RPBE//rev-vdW-DF2 gives Ru(Me-amd)2(CO)2 adsorbed on Ru(10-15) (Me-amd: N,N'-dimethylacetamidinate) (remark: the same calculation in rev-vdW-DF2 missed its lab check; some starts fell apart, so it may be short-lived) an E_ads (negative if bound) of -1.88 eV and a ΔEf (vs. Ru(s), CH4(g), NH3(g), H2O(g), H2(g)) of 13.36 eV.
RPBE-D3//r2SCAN+rVV10 gives RuCp2 adsorbed on Si(111), with one H on each top Si atom (coverage 0.87 per nm², intact) (remark: not checked against measurements) an adsorption energy E_ads (negative = exothermic) of -0.42 eV.